Compound & System & Theory & Remark & Result \\
\hline
amorphous 2:1:3 indium-gallium-zinc oxide & O atom (bonded to 2 In, 1 Ga and 1 Zn; 3.15 Å from the defect) at an O vacancy (charge 0; the missing O was bonded to 2 In and 2 Zn; nearest metals In at 1.3 Å, Zn at 2.1 Å, In at 2.4 Å, Zn at 3.1 Å and Zn at 3.1 Å) & LAK on r²SCAN geometries & such values missed their lab check; a learned potential made the glass & ¹⁷O quadrupole coupling constant (C_Q) -2.45 MHz \\
single Ge adatom on bare W-terminated WC(0001) & - & RPBE & the same calculation in r2SCAN+rVV10 missed its lab check on barriers & hopping diffusion barrier E_hop along the lowest-barrier direction 0.336 eV \\
a-SiO2 with a free-OH surface coverage of 1.4 groups/nm² & etch step (*O)2Si(OH)2 + H2O(g) → (*O)Si(OH)3 + *OH (H2O breaking the Si-O back bond, with a neighbouring group of the surface as the proton's relay; once the site has reacted with 1 H2O), initial d(Si-O) = 1.61, 1.63, 1.63, 1.64 Å at the reacting Si, 1.63 Å bond broken, cell area 1.45 nm² & rev-vdW-DF2//r²SCAN+rVV10 & not checked against measurements; one patch of a glass that a learned potential made; one site of one small amorphous model; the surface is metastable, as it has a lower form & pre-reaction adsorption energy (negative = favorable) -0.66 eV; energy change on forming the product from the separated reactants at the most favourable site identified -0.71 eV \\
Ga2O3 (amorphous) & O atom (bonded to 3 Ga; 2.65 Å from the defect) (the higher in coupling of 2 such) at an O vacancy holding one H (charge +1; as H on metal; the missing O was bonded to 3 Ga; nearest metals Ga at 1.9 Å, Ga at 1.9 Å, Ga at 2.2 Å, Ga at 3.2 Å and Ga at 3.4 Å) & HSE06 on r²SCAN geometries & such values missed their lab check; a learned potential made the glass & ¹⁷O quadrupole coupling constant (C_Q) 7.30 MHz \\